Calculated properties

r2SCAN gives YMgGa2 in P4/mmm, tetragonal a Bader partial charge averaged over Y sites of 1.39 e, a Bader partial charge averaged over Mg sites of 1.42 e and a Bader partial charge averaged over Ga sites of -1.41 e.

r2SCAN+U predicts that Cs2MnSiO4 in Cmc2_1, orthorhombic has a calculated smallest direct band-gap energy Eg,dir of 3.21 eV.

r2SCAN+rVV10 gives Ba8BiSb3At4 in R-3m an absolute value of the nuclear quadrupole coupling constant of antimony of 63.2 MHz and a highest-frequency Sb NQR line of 18.9 MHz.

r2SCAN+rVV10 predicts that RbSb in P2_12_12_1, orthorhombic has a density-of-states mass of conduction electrons of 0.53 m_0, a conduction band effective density of states Nc at room temperature of 9.7e+18 per cm³, an E_CB2 − E_CB1 of 0.33 eV, a hole effective mass mp* of 1.0 m_0, a density of states effective mass of holes of 1.6 m_0 and a valence band effective density of states Nv at room temperature of 5.2e+19 per cm³.

r2SCAN gives Y3PdSn3 in C2/m, monoclinic a Bader partial charge averaged over Y sites of 1.59 e, a Bader partial charge averaged over Pd sites of -1.18 e and a Bader partial charge averaged over Sn sites of -1.20 e.

r2SCAN+U predicts that Mn3O4F2 in P-1 has an E_f of -2.17 eV/atom.

r2SCAN predicts that La2GdMg3Ir2Pd in Amm2, orthorhombic has a product of resistivity and electron mean free path along the least favourable axis of 29.6 ×10⁻¹⁶ Ω m² and a degree of transport spin polarisation of -3 %.

HSE06 gives Y8Ge3CTe4 in R-3m a calculated Eg^SOC of 0.00 eV.

r2SCAN gives Sr2InGa3 in Fmmm, orthorhombic a Bader partial charge averaged over Sr sites of 1.39 e, a Bader partial charge averaged over In sites of -0.71 e and a Bader partial charge averaged over Ga sites of -0.69 e.

r2SCAN gives Ba2LaNpO6 in P21/c a conduction-band effective mass of 35.00 m_0.

HSE06 gives MnPtAsO6 in C2/c, monoclinic a highest Mn on-site moment magnitude within atom-centered spheres of 3.48 Bohr magnetons.

r2SCAN shifted to the HSE06 gap predicts that NaPrS2 in R-3m, rhombohedral (remark: 4f levels left out) has a direct absorption edge (α = 1 μm⁻¹) of 3.66 eV, a calculated absorption threshold measured from the band-gap energy of 0.62 eV, a direct absorption edge (α = 10 μm⁻¹) of 3.72 eV, an α_direct at λ = 589 nm of 0.00 per μm and a theoretical maximum power conversion efficiency of a 0.5 μm thick solar cell from direct absorption of 0.5 %.

r2SCAN predicts that ScRhGe in P-62m, hexagonal has a G of 78.1 GPa, a modulus of elasticity in tension of 200 GPa, a ν of 0.28, a calculated density of 7.44 g/cc, a bulk modulus of 154 GPa and a universal anisotropy of 0.07.

r2SCAN predicts that NbRhP in Pnma has a principal EFG component Vzz at the Nb site of -4.44 ×10²¹ V/m², a Nb quadrupolar asymmetry parameter ηQ of 0.22, an absolute value of the nuclear quadrupole coupling constant of niobium of 34.4 MHz, a highest-frequency Nb NQR line of 5.70 MHz, a principal EFG component Vzz at the Rh site of 1.82 ×10²¹ V/m² and a Rh quadrupolar asymmetry parameter ηQ of 0.17.

r2SCAN predicts that BaCa5Ag2 in Immm, orthorhombic has a principal EFG component Vzz at the Ba site of -4.87 ×10²¹ V/m², a Ba quadrupolar asymmetry parameter ηQ of 0.06, an absolute value of the nuclear quadrupole coupling constant of barium of 27.8 MHz, a highest-frequency Ba NQR line of 13.9 MHz, a principal EFG component Vzz at the Ag site of 0.28 ×10²¹ V/m² and an Ag quadrupolar asymmetry parameter ηQ of 0.93.

r2SCAN predicts that Ni7Ir3 in C2/m, monoclinic has a plasma frequency of 4.19 eV, a Fermi velocity vF (rms) of 2.54 ×10⁵ m/s, a bulk resistivity × electron mean free path of 8.68 ×10⁻¹⁶ Ω m², a smallest principal plasma frequency of 3.28 eV, a max. plasma freq. of 4.79 eV and a best-axis ρλ of 7.26 ×10⁻¹⁶ Ω m².

r2SCAN+rVV10 gives Fr4Ca3Br10 in I4/mmm, tetragonal a hole effective mass in the ab plane of 2.9 m_0 and a hole effective mass along c of 40 m_0.

r2SCAN predicts that Pd14AuSb in Amm2, orthorhombic has a principal EFG component Vzz at the Sb site of 9.62 ×10²¹ V/m², a Sb quadrupolar asymmetry parameter ηQ of 0.20, an absolute value of the nuclear quadrupole coupling constant of antimony of 126 MHz and a highest-frequency Sb NQR line of 37.6 MHz.

r2SCAN gives K3Lu(BO3)2 in Pnnm an energy spacing of the two uppermost valence bands of 0.00 eV.

r2SCAN+U gives KLi3Ni4F12 in Im-3, cubic a distance between the nearest lithium and fluorine atoms of 1.96 Å, a distance between the nearest nickel and fluorine atoms of 2.01 Å and a distance between the nearest potassium and fluorine atoms of 2.72 Å.

r2SCAN+rVV10 predicts that NaTlCuI3 in P2_1/m, monoclinic has a mean energy of the filled iodine 5p states measured from the valence band edge of -2.32 eV.

r2SCAN predicts that Mg2NiRhSb2 in Ibam, orthorhombic has a wavelength at the reflectance minimum of 500 nm and a R_min at the reflectivity dip of 31 %.

r2SCAN gives Hf2PdPt5 in Pbam an average interband contribution to Im(ε) in the 800–2500 nm range of 7.4.

r2SCAN predicts that Sr2CaPd4Sn3 in P-4m2 has a total DOS at the Fermi energy calculated with SOC of 0.56 per eV per atom.